With WC, we obtain for C2BrNO (space group P-1, triclinic) a calculated band gap Eg of 3.09 eV.
Calculations on Cd2MgBeS2Se2 (space group Pm, monoclinic) with optB88-vdW (remark: doubtful: it includes the strain energy of another functional's geometry) yield a formation energy per atom of -0.92 eV per atom.
Calculations on CaIrNiP2 (space group I-4m2, tetragonal) with MACE-MPA-0 (machine-learned potential) yield a softest optical mode frequency at q = 0 (negative if unstable) of 63.65 1/cm.
Calculations on IrSbTe (space group Pca2_1, orthorhombic) with DFT (PBEsol) (remark: without LO-TO splitting) yield a top zone-centre optical mode of 208 1/cm.
With r2SCAN meta-GGA, we obtain for Nb3Mn2Fe (space group P4/mmm) an electronic DOS in a window of about ±0.2 eV centered on the Fermi energy of 0.582 states/eV per atom, a spin polarisation of the electronic states near the Fermi level of 45.76 %, a Hill shear modulus of 86.07 GPa, a Hill-averaged Young's modulus of 227.5 GPa, a C11 of 391.8 GPa and a C12 of 120.0 GPa.
With HISS+SOC, we obtain for Hf4GaC2Se (space group P-6m2, hexagonal) a calculated band gap Eg of 0.00 eV.
Calculations on GaAl2P2Sb (space group I-4m2, tetragonal) (under uniaxial strain of -3.6% in the [001] direction) with vdW-DF-cx yield a strain energy of 6.649 meV per atom and a uniaxial stress (+ tensile, − compressive) of -2.389 GPa.
With PBEsol+SOC, we obtain for Ru2Co2Ni (space group P2/m, monoclinic) (-3% (001) biaxial strain, out-of-plane dimension fixed) a net spin moment of 0.70 μB per atom.